First-principles data

Task: estimate the r2SCAN molecular dynamics result for one impact of a neutral 15 eV Ar atom on surface obtained by adding 10.2 Cl atoms per nm² to pristine Si(100) with tilted dimers in p(2×2) order (normal-incidence trajectory, lateral offset 1.55 Å from Cl (0.7 Å below top) and 1.81 Å from Cl (1.9 Å below top), T = 0 K) (remark: not checked against measurements; one trajectory, not a mean).
Answer: number of the slab's bonds left broken between the atoms that remain, after relaxing 2 and number of bonds created between the surviving slab atoms after relaxation 2

Task: estimate the r2SCAN molecular dynamics result for one impact of a neutral 5 eV Cl atom on free h-BN monolayer in vacuum (incident along the normal, on a line that passes 0.71 Å from B at the top and 0.73 Å from N at the top, slab at 0 K) (remark: not checked against measurements; an atom too slow to escape was removed all the same; one trajectory, not a mean).
Answer: substrate broken-bond count (final state) 0.00